DFT results

Calculations on the gas-phase protolysis of the iridium hexafluoroacetylacetonate Ir(hfac)(CO)$_{2}$ by HCOOH to Ir(HCOO)(CO)$_{2}$ + enol Hhfac (Hhfac: hexafluoroacetylacetone (enol), hfac: hexafluoroacetylacetonate) with ωB97X-D3(BJ) yield a length of the newly formed Ir–O bond in the first product of 2.12 Å, a Mayer bond order between the newly bonded Ir and O atoms in the first product of 0.88, a net atomic charge of Ir in the first product by Hirshfeld partitioning of 0.12 e, a new H–O bond length in the second product of 0.99 Å and a Mayer bond order of the new H-O bond in the second product of 0.88.